{"formula": "amorphous HfO2 with 6.7×10¹⁴ OH/cm²", "case": "reaction [C2H4S2]H* + Hf(NMe2)4 → [C2H4S2]Hf(NMe2)3* + HNMe2 (Hf(NMe2)4 = tetrakis(dimethylamido)hafnium) at a full inhibitor layer of 1,2-ethanedithiol (bound by ethanedithiol + OH* → C2H5S2* + H2O; 3.3 per nm²), surface cell area 1.19 nm², p = 10 Pa", "xc": "transition-state theory on ωB97M-V//r2SCAN+rVV10", "remark": "not checked against measurements; one patch of a glass that a learned potential made; with estimated vibrations", "activation energy for reaction out of the adsorbed state from the Arrhenius equation at 250 °C [eV]": 0.53, "log k (base 10, k in s⁻¹) for the surface reaction from the adsorbed state at 250 °C": 8.0, "log10 of the reverse rate constant in s⁻¹ at 250 °C": 6.0, "log10 of the desorption rate constant of the gaseous product in s⁻¹ at 250 °C": 12.9, "log10 of the reaction probability at 250 °C": -3.4}
{"formula": "bare Cu(111) slab", "case": "reaction Ta(NtBu)(NMe2)3 → C10H26N4Ta* + H* (by C-H scission; Ta(NtBu)(NMe2)3 = (tert-butylimido)tris(dimethylamido)tantalum), surface cell area 1.48 nm², p = 10 Pa", "xc": "transition-state theory on optB88-vdW//r2SCAN+rVV10", "remark": "r2SCAN+rVV10 missed its lab check on sticking probabilities; assumes that the H is carried off", "log10(r_net / s⁻¹) per site at 150 °C, competing reactions neglected": 3.3, "log10(r_net / s⁻¹) per site at 250 °C, competing reactions neglected": 1.9, "log10(r_net / s⁻¹) per site at 350 °C, competing reactions neglected": 0.8, "log10(r_net / s⁻¹) per site at 450 °C, competing reactions neglected": 0.1}